Computed values

| compound | method | RA [fΩ m²] |
|---|---|---|
| tungsten Σ5(310) boundary with an interstitial sulfur impurity at site #1 | LDA (SIESTA, unrelaxed, minimal basis) | 0.7166 |